Simulation summary

MgNi6Ge6 (space group P6/mmm) by HSE06 -> electronic density of states near the Fermi level (within about 0.4 eV) 0.328 states/eV per atom
Y₆Co₂Zn (space group Immm), point defect Ta_Y (13-fold site), 1 out of 24 by r²SCAN+SOC -> electronic density of states near the Fermi level (within about 0.4 eV) 0.940 states/eV per atom